DFT results

When a Cl atom (bonded to Zr; one of 3 alike) of intact adsorbed ZrCl4 on fluorinated monoclinic HfO2(-111), with 18.3 F per nm² (coverage 0.76 per nm²) is calculated with PBEsol ΔSCF on r²SCAN+rVV10 geometries (remark: its lab check passed, but had no case like this; the surface is metastable, as it has a lower form; partly dissociated, with a bond stretched by over 18%), the Cl 2p3/2 BE (vs. E_vac of the adsorbate-free surface, one-point calibration to experiment) is 204.66 eV.